First-principles data

At the PBEsol+DMFT level, an orthorhombic VAlF₅(001) slab (space group Immm) (d_slab = 11.3 Å) shows a calculated band-gap energy of 5.13 eV.
At the DFT-HSE06 level, rhombohedral GeSb₂Te₄ (space group R3m) (remark: doubtful) shows a calculated max. energy gap near EF of 0.578 eV and a calculated HOMO-LUMO energy gap ΔEHL of 0.578 eV.
At the HSE06+D3 level, a 2D sheet of monoclinic AuPS₂ (space group Pm) (number of layers: 2) shows a calculated Eg^dir of 1.588 eV.
At the DFT-r2SCAN level, a neutral N interstitial in Hf2Pd (space group Fd-3m) (24-atom cell) shows a density of states within about 0.4 eV of the Fermi energy of 0.807 states/eV per atom.
At the DFT-PBEsol level, Bi on the Ge site (next to 2 Ge, 3 Si and 5 W) in triclinic ordered W₀.₈Mo₀.₂GeSi (space group P1) (1 in every 10 substituted) shows a density of states within about 0.4 eV of the Fermi energy of 0.210 states/eV per atom.
According to DFT-PBEsol, a monoclinic Rb₂VF₂Cl₄(110) slab (space group C2/m) (d_slab = 5.6 Å) has an IP of 5.49 eV.
At the PET-MAD-S 1.6 (machine-learned potential) level, a neutral Ag vacancy (next to 10 Ag and 2 Al) in Ag7Al (space group C2/m) (32-atom cell, Ag-rich) shows an energy of formation of 0.84 eV.
According to MACE-MPA-0 (machine-learned potential), MgCdSc3Ag (space group I4/mmm) has a formation enthalpy of -0.21 eV per atom.
According to HSE12, a rhombohedral Zr₃NbC₂N₂(11-20) slab (space group R-3m) (d_slab = 8.1 Å) (remark: doubtful: it includes the strain energy of another functional's geometry) has a γ_surf of 3.17 J/m2.
According to PBEsol+DMFT, a neutral Ca-on-Cr antisite in triclinic CaCrP₂O₇ (space group P-1) (periodic cell with 44 atoms) (remark: not the ground state) has a long-time d-shell moment in the paramagnet (maximum over sites) of 3.915 μ_B and a largest instantaneous d-electron local moment of 3.960 μ_B.
At the DFT (LDA) level, a slab model of the (001) surface of YFe₄Sn₆ (≈9-Å-thick layer with the outermost Sn substituted by Pb, indices in the ordered crystal's lattice basis) shows a density of states within about 0.2 eV of the Fermi energy of 0.868 states/eV per atom, an electron spin polarization in an energy window around EF of -34.06 % and a maximum spin magnetic moment on a single atom of 1.754 μ_B.
According to DFT-PBEsol, a neutral native Ba interstitial in rhombohedral NaBa₃NbO₆ (space group R-3c) (44-atom cell, chemical potentials of the pure elements) has an energy of formation of 3.76 eV.